Task: estimate the HSE06 on r2SCAN geometries result for an O atom (bonded to 3 In and 1 Zn at 2.06 to 2.31 Å) in amorphous phase of In-Ga-Zn-O with 4:1:1 cation stoichiometry (defect-free, quenched sample 1) (remark: such values missed their lab check; a learned potential made the glass).
Answer: ¹⁷O quadrupolar coupling constant C_Q 3.11 MHz

Q: What does HSE06 on r2SCAN geometries give for an O atom (bonded to 1 In and 2 Ga; 2.51 Å from the defect) at an O vacancy holding one H (charge +1; as H on metal; the missing O was bonded to 1 In, 1 Ga and 1 Zn; nearest metals Ga at 1.8 Å, In at 2.1 Å, Zn at 2.5 Å, Ga at 2.8 Å and Zn at 3.4 Å) in amorphous In-Ga-Zn oxide (In:Ga:Zn = 1:2:1) (remark: such values missed their lab check; a learned potential made the glass)?
A: The ¹⁷O quadrupolar coupling constant C_Q is 4.53 MHz.